r2SCAN meta-GGA predicts that an O atom (bonded to 2 In and 1 Ga; 2.74 Å from the defect) at interstitial H (charge -1; as a hydroxyl; nearest metals Ga at 2.4 Å, Ga at 2.5 Å, In at 2.6 Å, Ga at 3.0 Å and Ga at 3.1 Å) in amorphous indium gallium oxide with an atomic In:Ga ratio of 1:5 (remark: not checked against measurements; a learned potential made the glass; metals trap two of the electrons, and in HSE06 such forms are almost never as stable as charge +1; without the cell's charged background, about 0.2 eV higher per unit of positive charge; with the core hole its sign may differ) has an initial-state O 1s core-level shift (CLS) from the mean O binding energy in the defect-free film of -0.14 eV and a defect-induced initial-state shift in the O 1s binding energy of the same atom of -0.13 eV.
r2SCAN meta-GGA predicts that an O atom (bonded to 2 In and 2 Ga; 3.28 Å from the defect) at an O vacancy with one H 2.6 Å away (charge -1; as H on metal; the missing O was bonded to 2 In and 1 Zn; the metals nearest to the vacant site are In at 1.5 Å, In at 1.9 Å, Zn at 3.3 Å, Zn at 3.4 Å and Zn at 3.5 Å) in low-density amorphous InGaZnO4 (5.53 g/cm³) (remark: not checked against measurements; a learned potential made the glass; the structure isn't a minimum in HSE06; metals trap two of the electrons, and in HSE06 such forms are almost never as stable as charge +1; without the cell's charged background, about 0.2 eV higher per unit of positive charge; with the core hole its sign may differ) has an initial-state O 1s core-level shift (CLS) from the mean O binding energy in the defect-free film of 0.29 eV and a defect-induced initial-state shift in the O 1s binding energy of the same atom of 0.32 eV.
r2SCAN meta-GGA gives an O atom (bonded to 3 In; 1.89 Å from the defect) at interstitial H (charge +1; as a hydroxyl; nearest metals In at 2.5 Å, Zn at 2.5 Å, In at 2.6 Å, In at 2.8 Å and In at 3.0 Å) in amorphous oxide with a metal composition of In:Ga:Zn = 4:1:1 (remark: not checked against measurements; a learned potential made the glass; without the cell's charged background, about 0.2 eV higher per unit of positive charge; with the core hole its sign may differ) an initial-state O 1s core-level shift (CLS) from the mean O binding energy in the defect-free film of -0.07 eV and a defect-induced initial-state shift in the O 1s binding energy of the same atom of 0.21 eV.
r2SCAN meta-GGA gives an O atom (bonded to 1 Ga and 3 Zn; 3.48 Å from the defect) at an O vacancy holding one H (charge -1; as H on metal; the missing O was bonded to 4 Zn; nearest metals Zn at 1.6 Å, Zn at 1.8 Å, Zn at 1.8 Å, Zn at 2.3 Å and Zn at 3.1 Å) in amorphous In-Ga-Zn oxide (In:Ga:Zn = 1:3:6) (remark: not checked against measurements; a learned potential made the glass; metals trap two of the electrons, and in HSE06 such forms are almost never as stable as charge +1; without the cell's charged background, about 0.2 eV higher per unit of positive charge; with the core hole its sign may differ) an initial-state O 1s core-level shift (CLS) from the mean O binding energy in the defect-free film of 0.16 eV and a defect-induced initial-state shift in the O 1s binding energy of the same atom of -0.27 eV.
r2SCAN meta-GGA gives an O atom (bonded to 2 Ga and 1 Zn; 3.29 Å from the defect) at interstitial H (charge +1; as a hydroxyl; nearest metals Ga at 2.5 Å, Zn at 2.5 Å, Zn at 2.8 Å, Ga at 3.0 Å and Zn at 3.3 Å) in amorphous Ga-Zn oxide (Ga:Zn = 1:2) (remark: not checked against measurements; a learned potential made the glass; includes a lasting rearrangement of the glass; without the cell's charged background, about 0.2 eV higher per unit of positive charge; with the core hole its sign may differ) an initial-state O 1s core-level shift (CLS) from the mean O binding energy in the defect-free film of 0.19 eV and a defect-induced initial-state shift in the O 1s binding energy of the same atom of 0.09 eV.
r2SCAN meta-GGA predicts that an O atom (bonded to 1 In and 2 Ga; 3.14 Å from the defect) at an O vacancy holding one H (charge -1; as H on metal; the missing O was bonded to 1 In and 3 Ga; nearest metals Ga at 1.4 Å, Ga at 2.0 Å, Ga at 2.3 Å, In at 3.1 Å and Ga at 3.3 Å) in amorphous indium gallium oxide with an atomic In:Ga ratio of 1:2 (remark: not checked against measurements; a learned potential made the glass; metals trap two of the electrons, and in HSE06 such forms are almost never as stable as charge +1; without the cell's charged background, about 0.2 eV higher per unit of positive charge; with the core hole its sign may differ) has an initial-state O 1s core-level shift (CLS) from the mean O binding energy in the defect-free film of 0.07 eV and a defect-induced initial-state shift in the O 1s binding energy of the same atom of 0.24 eV.
r2SCAN meta-GGA gives an O atom (bonded to 1 In, 1 Ga and 2 Zn; 2.87 Å from the defect) at an O vacancy (charge 0; the missing O was bonded to 2 In and 2 Ga; nearest metals In at 1.9 Å, Ga at 2.1 Å, Ga at 2.2 Å, In at 2.4 Å and Zn at 2.9 Å) in amorphous oxide with a metal composition of In:Ga:Zn = 2:1:2 (remark: not checked against measurements; a learned potential made the glass; it may ionize in a larger cell; with the core hole its sign may differ) an initial-state O 1s core-level shift (CLS) from the mean O binding energy in the defect-free film of 0.00 eV and a defect-induced initial-state shift in the O 1s binding energy of the same atom of 0.11 eV.
r2SCAN meta-GGA predicts that an O atom (neighbours Ga at 1.82 Å (which has 4 O), Ga at 1.93 Å (5 O), Zn at 2.01 Å (4 O); 1.91 Å from the defect) at an O vacancy (charge +2; the missing O was bonded to 2 Ga and 1 Zn; nearest metals Zn at 2.1 Å, Ga at 2.1 Å, Ga at 2.5 Å, Ga at 3.1 Å and Ga at 3.7 Å) in amorphous gallium zinc oxide with an atomic Ga:Zn ratio of 1:1 (remark: not checked against measurements; a learned potential made the glass; includes a lasting rearrangement of the glass; without the cell's charged background, about 0.2 eV higher per unit of positive charge; with the core hole its sign may differ) has an initial-state O 1s core-level shift (CLS) from the mean O binding energy in the defect-free film of 0.27 eV and a defect-induced initial-state shift in the O 1s binding energy of the same atom of 0.74 eV.
r2SCAN meta-GGA predicts that an O atom (bonded to 3 In and 1 Ga; 3.77 Å from the defect) at interstitial H (charge -1; as H on metal; nearest metals In at 1.8 Å, In at 1.9 Å, In at 2.9 Å, In at 3.2 Å and In at 3.3 Å) in amorphous indium gallium oxide with an atomic In:Ga ratio of 3:1 (remark: not checked against measurements; a learned potential made the glass; usually not the lowest form at this charge; without the cell's charged background, about 0.2 eV higher per unit of positive charge; with the core hole its sign may differ) has an initial-state O 1s core-level shift (CLS) from the mean O binding energy in the defect-free film of -0.66 eV and a defect-induced initial-state shift in the O 1s binding energy of the same atom of -0.07 eV.
r2SCAN meta-GGA gives an O atom (bonded to 2 In and 1 Ga; 3.32 Å from the defect) at an O vacancy holding two H (charge +2; as one H on metal and a hydroxyl; the missing O was bonded to 1 In and 2 Ga; nearest metals Ga at 1.8 Å, In at 2.2 Å, Ga at 2.5 Å, Ga at 3.4 Å and Ga at 3.8 Å) in amorphous oxide with a metal composition of In:Ga:Zn = 2:3:1 (remark: not checked against measurements; a learned potential made the glass; without the cell's charged background, about 0.2 eV higher per unit of positive charge; with the core hole its sign may differ) an initial-state O 1s core-level shift (CLS) from the mean O binding energy in the defect-free film of 0.52 eV and a defect-induced initial-state shift in the O 1s binding energy of the same atom of 0.22 eV.
r2SCAN meta-GGA predicts that an O atom (bonded to 2 In and 1 Ga; 2.91 Å from the defect) at an O vacancy holding one H (charge -1; as H on metal; the missing O was bonded to 3 In; nearest metals In at 1.8 Å, In at 2.2 Å, In at 2.2 Å, In at 2.9 Å and In at 3.6 Å) in amorphous oxide with a metal composition of In:Ga:Zn = 10:1:1 (remark: not checked against measurements; a learned potential made the glass; it may ionize in a larger cell; metals trap two of the electrons, and in HSE06 such forms are almost never as stable as charge +1; without the cell's charged background, about 0.2 eV higher per unit of positive charge; with the core hole its sign may differ) has an initial-state O 1s core-level shift (CLS) from the mean O binding energy in the defect-free film of 0.32 eV and a defect-induced initial-state shift in the O 1s binding energy of the same atom of -0.04 eV.
r2SCAN meta-GGA predicts that an O atom (bonded to 4 Zn; to 5 Zn without the defect; 3.02 Å from the defect) at interstitial H (charge -1; as a hydroxyl; nearest metals Zn at 2.3 Å, Zn at 2.3 Å, Zn at 2.4 Å, Zn at 2.6 Å and Zn at 2.9 Å) in amorphous gallium zinc oxide with an atomic Ga:Zn ratio of 1:5 (remark: not checked against measurements; a learned potential made the glass; it may ionize in a larger cell; metals trap two of the electrons, and in HSE06 such forms are almost never as stable as charge +1; includes a lasting rearrangement of the glass; without the cell's charged background, about 0.2 eV higher per unit of positive charge; with the core hole its sign may differ) has an initial-state O 1s core-level shift (CLS) from the mean O binding energy in the defect-free film of -0.28 eV and a defect-induced initial-state shift in the O 1s binding energy of the same atom of -0.14 eV.